Simulation summary

Calculations on the gas-phase reaction Hf(OEt)4 + H2S → Hf(OEt)3(SH) + EtOH with ωB97M(2)//PBE0-D3(BJ) (remark: not checked against measurements; the saddle lies below the separated products; the barrier from the reactants' complex may be much higher) yield a single-step enthalpy barrier at 298 K from separated reactants of 9.7 kJ/mol.

With r2SCAN on r2SCAN+rVV10 geometries, we obtain for a Cl atom (bonded to Ta; accepting an H bond from N; one of 5 alike) of intact adsorbed TaCl5 on NH₂/NH-terminated a-Si₃N₄ (4.3 NH₂ nm⁻², 4.3 NH nm⁻²) (surface coverage 0.86 nm⁻²) (remark: one small patch, and a learned potential made the glass; the surface is metastable, as it has a lower form; a bond of the surface opens) a Bader atomic charge q(Cl) in the electronic ground state of -0.64 e, an atoms-in-molecules (AIM) charge on Cl with the core vacancy present and its charge counted of 0.04 e, a core-hole-induced increase in the adsorbate's Bader electron count (overestimates CT) of 0.16 and a CLS_max − CLS_min for Cl 2p3/2 over like atoms (initial state) of 0.65 eV.

With r2SCAN + one-dimensional multiphonon theory with HSE06 coupling, we obtain for a sulfur substitutional in silicon (spin state with total moment 1 μB for defect charge +1 and 0 μB for defect charge 0) (remark: from an extrapolated curve; other routes probably dominate; such values missed their lab check badly, and real capture can be far faster) a direct multiphonon electron capture cross-section at room temperature, charge state +1 of 4.2e-16 cm².

Calculations on gaseous RuCpH(CO)2 (name: dicarbonyl(cyclopentadienyl)hydridoruthenium) with ωB97M-V without VV10//ωB97X-D3(BJ) (remark: not checked against measurements) yield an electronic contribution to the mean static polarizability of 17.1 Å^3.

With ωB97M-V//ωB97X-D3(BJ), we obtain for the gas-phase dissociation GeCpMe3⁺ → GeCpMe2 + CH3⁺ (remark: not checked against measurements) a dissociation energy (T = 0 K) of 5.53 eV.

With HSE06 ΔSCF, we obtain for an O atom (bonded to 2 Si at 1.64 to 1.69 Å with an angle of 144°; 3.4 Å from the defect's centre; 1.2 Å into the amorphous SiO2 from the Si/SiO2 interface at the channel's lower face) at a Si dangling bond (backed by three Si) (charge 0; spin moment 1 μB; 0.5 Å into the Si from the Si/SiO2 interface at the channel's lower face) in a stack of HfO₂ on Si(001) with a nitrided SiO₂ interfacial layer (remark: atoms' shifts narrowly missed their lab check; one small model of the interface; the mean of any spin-split line) an O 1s core-level shift (CLS) referenced to the same atom in the defect-free cell of 0.00 eV.

With r2SCAN, we obtain for an O atom (bonded to 2 In and 2 Zn; 2.68 Å from the defect) at interstitial H (charge -1; as H on metal; nearest metals In at 2.1 Å, In at 2.2 Å, In at 2.2 Å, In at 2.9 Å and Zn at 2.9 Å) in amorphous In-Ga-Zn oxide (In:Ga:Zn = 5:1:6) (remark: such values missed their lab check; a learned potential made the glass; usually not the lowest form at this charge) a ¹⁷O quadrupole coupling C_Q (eQV_zz/h) of 3.06 MHz and an asymmetry parameter η of the electric field gradient tensor of 0.70.

Calculations on the second intermediate in the aqueous cleavage of the Si-Si bond of SiH2(OH)-SiH2SiH3 (a cluster model of silicon) by HF (3 further explicit waters, etchant at 1 mol/L, associative path; at this point: with the bond broken and a new group on the center) with B3LYP-D4/C-PCM yield an interatomic distance r(Si-Si) for the bond to the departing group of 4.051 Å, a length of the new Si-F bond of 1.634 Å and a bond angle between the newly attached and departing groups of 95 deg.